Calculated properties

We ran PET-OMAD-S (machine-learned potential) on WSn3S8 (R-3m, No. 166) (-0.8% biaxial strain parallel to (0001)) and found that its volume is 22.8 Å³ per atom.

We ran DFT (PBEsol) on a freestanding sheet of WTe2 and found that its lattice constant a is 3.488 Å, its mean distance to the nearest neighbour is 2.708 Å, its height between the outermost atoms is 3.622 Å, its shortest distance from W to its first shell of neighbours is 2.708 Å and its longest distance from W to its first shell of neighbours is 2.708 Å.

We ran DFT (PBEsol) on ordered Zr0.125Ti0.875N (P2/m, No. 10) (+3.6% uniaxial deformation along [001]) and found that its density of states within about 0.4 eV of the Fermi level is 0.405 states/eV per atom, its energy relative to the unstrained cell is 15.77 meV/atom and its uniaxial stress, positive in tension is 14.85 GPa.

When a freestanding sheet of Bi2S3 (strained +1% along both in-plane axes) is calculated with PBEsol+D3(BJ), the ionization energy is 5.87 eV.

We ran DFT (PBEsol) on CdZnS2 (P-4m2) (+1.5% biaxial strain in the (001) plane) (remark: without LO-TO splitting) and found that its highest zone-center phonon is 298 cm⁻¹.

We ran r2SCAN+rVV10 on GaB4N5 (R3m) and found that its electron effective mass is 0.49 electron masses.

When Mn2Ir4HgGe (R-3m, No. 166) (+1.5% biaxial strain parallel to (0001)) is calculated with PET-OMat-S (machine-learned potential), the volume is 15.2 Å³ per atom.

We ran AM05 on Pb3S2Se (P-3m1) and found that its volume is 27.3 Å³ per atom.

We ran DFT (PBE) on K3Cl2I (P-6m2, No. 187) (at a pressure of 6 GPa) and found that its electron effective mass is 0.44 electron masses.

We ran PET-MAD-S 1.6 (machine-learned potential) on ZrBeSi (P63/mmc) and found that its volume is 14.5 Å³ per atom.

We ran r2SCAN meta-GGA on TiSi (Cmmm, No. 65) and found that its bulk modulus is 138 GPa.

We ran PBE+D3(BJ)-ATM on ZrPtS4 (P2/m, No. 10) (+1.6% biaxial strain parallel to (100)) and found that its volume is 20.3 Å³ per atom.